First-principles data

* reduced-density amorphous InGaZnO₄ (ρ = 4.75 g cm⁻³), Ga atom (neighbours O at 1.81, 1.82 and 1.92 Å; H at 1.65 Å; nearest metal In at 3.14 Å; 1.65 Å from the defect) at an O vacancy holding one H (charge +1; as H on metal; the missing O was bonded to 2 In and 1 Ga; nearest metals Ga at 1.7 Å, In at 2.0 Å, In at 2.4 Å, Ga at 3.3 Å and Zn at 3.8 Å): LAK ΔSCF on r²SCAN geometries (remark: not checked against measurements; a learned potential made the glass; without the cell's charged background, about 0.2 eV higher per unit of positive charge) core-level Ga 2p binding-energy shift (relative to its element's mean in the defect-free film) 0.44 eV